Computed values

- iron trigallide (space group P4₂/mnm, #136), applied [100]–[001] shear of +2.25%: PET-OMat-S (machine-learned potential) ΔE vs. the undeformed cell 2.041 meV/atom, σ_shear 1.823 GPa
- K₂TaNbO₆ (space group Cm, #8), [001] axis strained uniaxially by +1%: PET-OMAD-S (machine-learned potential) (remark: doubtful) ΔE vs. the undeformed cell 0.577 meV/atom, uniaxial stress σ (positive in tension) 1.192 GPa
- ordered YP₀.₈Sb₀.₂ (space group R3̄m, #166), -1.5% equibiaxial strain in (101̄0): PET-OMAD-S (machine-learned potential) ΔE vs. the undeformed cell 5.150 meV/atom, mean in-plane stress σ∥ (positive = tensile) -2.409 GPa
- V₃PdCu (space group I4mm, #107), +1.5% equibiaxial strain in (001): PET-OMat-S (machine-learned potential) ΔE vs. the undeformed cell 4.077 meV/atom, mean in-plane stress σ∥ (positive = tensile) 3.209 GPa
- TaMnCoAl (space group F4̄3m, #216), +2.4% equibiaxial strain in (110): GAM ΔE vs. the undeformed cell 18.24 meV/atom, mean in-plane stress σ∥ (positive = tensile) 9.412 GPa
- kesterite CZTSe (space group I4̄, #82), [100] axis strained uniaxially by -1%: vdW-DF2 ΔE vs. the undeformed cell 0.282 meV/atom, uniaxial stress σ (positive in tension) -0.325 GPa
- hexaindium heptasulfide (space group P2₁/m, #11), [010] axis strained uniaxially by +1.6%: PET-MAD-S 1.6 (machine-learned potential) ΔE vs. the undeformed cell 1.394 meV/atom, uniaxial stress σ (positive in tension) 1.174 GPa
- SrCuO6I (space group P-31c), -1% biaxial strain in the (0001) plane: DFT-r2SCAN ΔE vs. the undeformed cell 2.210 meV/atom, mean in-plane stress σ∥ (positive = tensile) -2.384 GPa
- LaAlF6 (space group Fm-3m), -2% uniaxial strain along [110]: AM05 ΔE vs. the undeformed cell 0.992 meV/atom, uniaxial stress σ (positive in tension) -0.872 GPa
- AuSi₂ (space group Pbca, #61), applied [100]–[001] shear of +4.5%: SG4 ΔE vs. the undeformed cell 5.366 meV/atom, σ_shear 2.223 GPa
- Mg₂RuCu (space group P4/mmm, #123), +3% equibiaxial strain in (110), other strain components zero: PET-OMat-S (machine-learned potential) ΔE vs. the undeformed cell 18.02 meV/atom, mean in-plane stress σ∥ (positive = tensile) 5.929 GPa
- SiO2 (space group P6222), -2.4% uniaxial strain along [0001]: MACE-MPA-0 (machine-learned potential) ΔE vs. the undeformed cell 2.529 meV/atom, uniaxial stress σ (positive in tension) -2.313 GPa
- BeHg₄Te₅ (space group I4̄, #82), +2.4% equibiaxial strain in (001): DFT-r2SCAN ΔE vs. the undeformed cell 5.181 meV/atom, mean in-plane stress σ∥ (positive = tensile) 1.054 GPa
- Si (space group Ia-3), +3% uniaxial strain along [110], other dimensions held: GFN1-xTB (tight binding) ΔE vs. the undeformed cell 6.507 meV/atom, uniaxial stress σ (positive in tension) 3.259 GPa
- C5H4F2OS2 (space group C2/c), +1.5% biaxial strain in the (100) plane, other dimensions held: r2SCAN+D3(BJ) ΔE vs. the undeformed cell 0.469 meV/atom, mean in-plane stress σ∥ (positive = tensile) 0.380 GPa
- Co₄Al₃Ge (space group Pmmm, #47), [001] axis strained uniaxially by -1%: PET-OMat-S (machine-learned potential) ΔE vs. the undeformed cell 0.526 meV/atom, uniaxial stress σ (positive in tension) -1.418 GPa
- In₂Ga₃AlAs₆ (space group C222, #21), +1.5% equibiaxial strain in (001): DFT-PBEsol ΔE vs. the undeformed cell 3.085 meV/atom, mean in-plane stress σ∥ (positive = tensile) 1.368 GPa
- Cd3Hg2ZnTe6 (space group Cm), +3% biaxial strain in the (001) plane, other dimensions held: PET-MAD-S 1.6 (machine-learned potential) ΔE vs. the undeformed cell 16.22 meV/atom, mean in-plane stress σ∥ (positive = tensile) 2.390 GPa
- Zr₂Ti₄GeAs₂ (space group Amm2, #38), +3% equibiaxial strain in (001): DFT-r2SCAN ΔE vs. the undeformed cell 20.77 meV/atom, mean in-plane stress σ∥ (positive = tensile) 6.035 GPa
- Ag₃LaGa₂O₆ (space group C2/m, #12), [100] axis strained uniaxially by -1%: DFT-r2SCAN ΔE vs. the undeformed cell 0.649 meV/atom, uniaxial stress σ (positive in tension) -1.488 GPa
- RhNiCu₃Al₅ (space group P4mm, #99), +1% equibiaxial strain in (100): DFT-HSE06 (remark: doubtful) ΔE vs. the undeformed cell 0.301 meV/atom
- antiperovskite Ba3SnO (space group Pm-3m), -1.5% uniaxial strain along [001]: MACE-MPA-0 (machine-learned potential) ΔE vs. the undeformed cell 1.529 meV/atom, uniaxial stress σ (positive in tension) -1.003 GPa
- trigonal selenium, applied [0001]–[11̄00] shear of +0.75%: rev-vdW-DF2 (remark: doubtful: it relaxed to a cell whose proportions differ from the given one's by over 8%) ΔE vs. the undeformed cell 0.149 meV/atom, σ_shear 0.258 GPa
- GeSb₄Se₇ (space group P3̄m1, #164), [11̄00] axis strained uniaxially by +0.5%: SCAN+rVV10 ΔE vs. the undeformed cell 0.129 meV/atom, uniaxial stress σ (positive in tension) 0.369 GPa
- CsHgTlCl₆ (space group P312, #149), uniaxial strain ∥ [112̄0]: +3%, transverse dimensions constant: DFT-PBEsol ΔE vs. the undeformed cell 2.212 meV/atom, uniaxial stress σ (positive in tension) 0.731 GPa
- Cd₄Pd₂GaAl (space group P6̄m2, #187), +1.2% equibiaxial strain in (0001): DFT-r2SCAN (remark: doubtful) ΔE vs. the undeformed cell 2.633 meV/atom
- Hf₃Si₃N₈ (space group C2, #5), -0.5% equibiaxial strain in (001): DFT-PBEsol ΔE vs. the undeformed cell 0.675 meV/atom, mean in-plane stress σ∥ (positive = tensile) -1.742 GPa
- Pt₂In₃ (space group P3̄m1, #164), [112̄0] axis strained uniaxially by -3%: DFT-PBEsol (remark: doubtful) ΔE vs. the undeformed cell 5.271 meV/atom
- Ni₃ZnO₇ (space group R3̄, #148), +2% equibiaxial strain in (0001), other strain components zero: PET-MAD-S 1.6 (machine-learned potential) ΔE vs. the undeformed cell 10.22 meV/atom, mean in-plane stress σ∥ (positive = tensile) 7.893 GPa
- MoRh₃Al₂ (space group P4/mmm, #123), uniaxial strain ∥ [001]: +1.5%, transverse dimensions constant: MACE-MPA-0 (machine-learned potential) ΔE vs. the undeformed cell 3.010 meV/atom, uniaxial stress σ (positive in tension) 4.544 GPa
- Sc₂VAsO₈ (space group I4̄, #82), [001] axis strained uniaxially by -1%: DFT-r2SCAN ΔE vs. the undeformed cell 0.749 meV/atom, uniaxial stress σ (positive in tension) -2.028 GPa
- paramontroseite vanadium dioxide, [001] axis strained uniaxially by +2%: PET-OMat-S (machine-learned potential) (remark: doubtful: it relaxed to a cell whose proportions differ from the given one's by over 8%) ΔE vs. the undeformed cell 1.088 meV/atom, uniaxial stress σ (positive in tension) 1.423 GPa